crystal  space group  system  functional  remark  result
CuBS$_{2}$  P2$_{1}$  -  r2SCAN meta-GGA  -  elastic constant (C46) -7.3 GPa
NH$_{4}$Be$_{2}$BO$_{3}$F$_{2}$  R3  -  r²SCAN+rVV10 and r²SCAN  -  elastic constant (C15) 1.1 GPa
antiperovskite Li3OBr  Pm-3m  -  r2SCAN meta-GGA  -  energy of formation -1.85 eV/atom
NiRh4Zn5  P4/mmm  -  r2SCAN meta-GGA  -  electron phonon coupling lambda 0.16; three lowest branches share of lambda 29 %; superconducting temperature 0.00 K; superconducting temperature anisotropic 0.00 K; Sommerfeld coefficient with phonon enhancement 11 mJ/(K² mol of formula units); states of both spins at Fermi level 0.41 per eV per atom
In$_{2}$S$_{5}$  Cc  -  r²SCAN+rVV10  -  mean on site force constant (In) 141 N/m; mean on site force constant (S) 136 N/m
ReO$_{3}$F  P2/c  at a temperature of 300 K  r²SCAN+rVV10  -  lattice thermal conductivity within one 100 nm grain (a) 2.9 W/(m K); lattice thermal conductivity within one 100 nm grain (b) 0.78 W/(m K); lattice thermal conductivity within one 100 nm grain (c) 0.76 W/(m K)
Ag2SnTe3  Cmc21  -  r²SCAN with spin–orbit coupling  The undoped crystal's own electrons and holes change the coefficient by 10 μV/K or more up to 10¹⁸ per cm³ at 300 K, up to 10¹⁹ at 600 K and up to 10²⁰ at 900 K, and the second set's often at heavier doping and lower temperature too. Those values, of which some even have their sign reversed, hang on the gap, and on giving electrons and holes the same relaxation time. r2SCAN usually makes a gap too narrow. HSE06 gives these bands a gap of 0.38 eV  undoped conductivity over relaxation time (c, 300 K) 0.22 ×10¹⁸ per Ω m s; undoped conductivity over relaxation time (c, 600 K) 1.0 ×10¹⁸ per Ω m s; undoped conductivity over relaxation time (c, 900 K) 2.5 ×10¹⁸ per Ω m s
FeScIn2O6  R3  -  r²SCAN+U  -  rms displacement along one axis at 298 K (Fe) 0.065 Å; rms displacement along one axis at 298 K (Sc) 0.065 Å; rms displacement along one axis at 298 K (In) 0.064 Å; rms displacement along one axis at 298 K (O) 0.074 Å